First-principles data

Compound & Space group & Functional & Bulk elastic modulus [GPa] \\
\hline
W2GaP & P4mm, no. 99 & PET-OMAD-S (machine-learned potential) & 196 \\
YNbP2 & R-3m, no. 166 & PET-MAD-S 1.6 (machine-learned potential) & 121 \\
half-Heusler HfRhBi & - & PBEsol & 141 \\
Ta2RhCo & P4/mmm, no. 123 & HSE06 & 251 \\
LaZn2Sb & P4/mmm, no. 123 & MACE-MPA-0 (machine-learned potential) & 49 \\
ullmannite-type IrSbSe & - & PET-OMAD-S (machine-learned potential) & 134 \\
LuInB2O6 & R-3, no. 148 & PBEsol & 160 \\
GaBP2 & R3m & MACE-MPA-0 (machine-learned potential) & 95 \\